Simulation summary

ZrPbO$_3$ in #55, Bi at the Pb position, 4h Wyckoff site, 8 O neighbours, mean distance 2.73 Å by DFT (r2SCAN) (remark: this charge state isn't settled) => QTAIM charge of the Bi atom with the defect in the +3 charge state 1.94 e, QTAIM charge of the Bi atom with the defect in the +1 charge state 1.93 e, QTAIM charge of the Bi atom with the defect in the -5 charge state -0.82 e